{"compound": "Pd2Ag3", "space_group": "P4/mmm", "method": "r2SCAN", "ρλ along the worst axis [×10⁻¹⁶ Ω m²]": 15.9}
{"compound": "C₇H₁₄NNaO₉P₂", "space_group": "P1̄", "method": "HSE06", "calculated direct gap E_g^dir [eV]": 4.57, "calculated E_g^SOC [eV]": 4.54}
{"compound": "LaYO3", "space_group": "P21/m", "method": "r2SCAN", "mean La Bader volume [Å^3]": 20.1, "mean Y Bader volume [Å^3]": 14.8, "mean O Bader volume [Å^3]": 18.0}
{"compound": "ZrPdZn", "space_group": "Cmcm", "method": "r2SCAN", "lightness (L*)": 76, "a* value": 6, "yellowness (b*)": 0.00, "C* (CIELAB color)": 6}
{"compound": "VMnCoGe", "space_group": "F-43m", "method": "r2SCAN", "net magnetic moment μ [Bohr magnetons per atom]": 0.00}
{"compound": "ZnGa₂Te₂Se₂", "space_group": "C2", "method": "r2SCAN+rVV10 shifted to the HSE06 gap", "calculated absorption onset relative to the band gap [eV]": 0.49, "photon energy at which the direct absorption coefficient reaches 10 μm⁻¹ [eV]": 2.74, "direct absorption coefficient at 589 nm [per μm]": 0.71, "ideal solar conversion efficiency of a 0.5 micron thick PV cell without phonon-assisted absorption [%]": 16.6}
{"compound": "InPuSnBr₆", "space_group": "P3̄1c", "method": "r2SCAN+rVV10", "unsigned on-site spin magnetic moment (Pu, w/ SOC) [μ_B]": 4.64, "net spin moment with SOC [μB per formula unit]": 4.86}
{"compound": "SrCa₂", "space_group": "I4/mmm", "method": "r2SCAN", "bare Drude plasma energy [eV]": 3.89, "unscreened plasma energy (minimum over polarisation directions) [eV]": 3.74, "lowest bulk plasmon energy [eV]": 4.07, "spectral width of the transmission window above the plasmon [eV]": 0.14, "−Re(ε)/Im(ε) at a wavelength of 633 nm": 2.2, "opaque-surface solar absorptance α_sol [%]": 26}
{"compound": "Zr₂Ni₃Zn", "space_group": "P6₃/mmc", "method": "r2SCAN", "density of states at the Fermi energy [per eV per atom]": 1.09}
{"compound": "Ag₃BS₄", "space_group": "Pmn2₁", "method": "r2SCAN", "density of states at the Fermi energy [per eV per atom]": 0.69}
{"compound": "KRuO₃", "space_group": "R3̄", "method": "r2SCAN shifted to the HSE06 gap", "refractive index at 589 nm (E ⊥ c)": 3.12, "refractive index for 589 nm light polarised parallel to the c-axis": 2.24}
{"compound": "TlMnCl3", "space_group": "Pnma", "method": "r2SCAN+U", "Néel point [K]": 88, "molecular-field ordering temperature [K]": 128, "asymptotic Curie temperature [K]": -155, "spin-wave bandwidth [meV]": 13, "maximum spin-wave velocity [km/s]": 5.9, "experiment": "TlMnCl3 (Pm-3m): Curie-Weiss temperature = -231 K (powder, fit above 160 K); TlMnCl3 (phase not stated): Néel temperature = 120 K (magnetometry)"}
{"compound": "Y₄FeAl", "space_group": "C2/m", "method": "r2SCAN", "K_0 [GPa]": 48}
{"compound": "Nb4NiBi2", "space_group": "I4/mcm", "method": "r2SCAN", "density of states at the Fermi energy [per eV per atom]": 0.88}
{"compound": "ordered BaGa₁.₅Al₀.₅", "space_group": "Fmmm", "method": "r2SCAN", "enthalpy of formation [eV per atom]": -0.51}
{"compound": "Rh₃Ir₂Zn", "space_group": "P4/mmm", "method": "r2SCAN", "average partial charge on rhodium by Bader partitioning [e]": -0.07, "average partial charge on iridium by Bader partitioning [e]": -0.08, "average partial charge on zinc by Bader partitioning [e]": 0.38}
{"compound": "Ca₂Zn₇Ga", "space_group": "P4̄m2", "method": "r2SCAN", "plasma energy [eV]": 6.33, "rms Fermi velocity ⟨v_F²⟩^(1/2) [×10⁵ m/s]": 8.32, "ρλ [×10⁻¹⁶ Ω m²]": 10.6, "smallest principal plasma frequency [eV]": 5.44, "ħω_p (max) [eV]": 6.72, "best-axis ρλ [×10⁻¹⁶ Ω m²]": 9.15}
{"compound": "Li₃HoSb₂", "space_group": "P3̄m1", "method": "r2SCAN", "ε_2^inter(0.5 eV)": 0.07, "ε_2^inter(0.75 eV)": 0.01, "ε_2^inter(1 eV)": 0.01, "ε_2^inter(1.25 eV)": 3.3, "ε_2^inter(1.5 eV)": 6.1, "ε_2^inter(2 eV)": 16}
{"compound": "CsBaCuBr₄", "space_group": "P2₁/m", "method": "r2SCAN+rVV10", "principal component of the electric field gradient at the cesium site [×10²¹ V/m²]": -3.03, "η_Q(Cs)": 0.92, "magnitude of C_Q(Cs) [MHz]": 0.251, "highest-frequency Cs NQR line [MHz]": 0.049, "principal component of the electric field gradient at the barium site [×10²¹ V/m²]": -7.65, "η_Q(Ba)": 0.91}
{"compound": "Nb5Te", "space_group": "Cmmm", "method": "r2SCAN", "reflectivity for light of wavelength 450 nm [%]": 55, "reflectivity for light of wavelength 550 nm [%]": 56, "reflectivity for light of wavelength 633 nm [%]": 60, "reflectivity for light of wavelength 650 nm [%]": 61}
{"compound": "Ta₅Rh", "space_group": "Cmmm", "method": "r2SCAN", "ε_1 at 633 nm": -6.8, "ε_2 at 633 nm": 24}
{"compound": "AlCr₃VS₈", "space_group": "R3m", "method": "r2SCAN", "aluminum 3p occupation number per atom": 1.6, "chromium 3d occupation number per atom": 4.7, "centre of gravity of the occupied Cr 3d states with respect to the top of the valence band [eV]": -2.29, "vanadium 3d occupation number per atom": 3.6, "centre of gravity of the occupied V 3d states with respect to the top of the valence band [eV]": -2.53, "sulfur 3p occupation number per atom": 4.6}
{"compound": "Th₄GeAsS₂", "space_group": "P2/m", "method": "r2SCAN+rVV10", "ε_1 at 633 nm": 0.09, "ε_2 at 633 nm": 7.2}
{"compound": "AgAu₄Zn₅", "space_group": "P4/mmm", "method": "r2SCAN", "Ag 4d partial density of states at the Fermi level per eV per Ag atom": 0.034, "Au 5d partial density of states at the Fermi level per eV per Au atom": 0.053, "Zn 3d partial density of states at the Fermi level per eV per Zn atom": 0.005}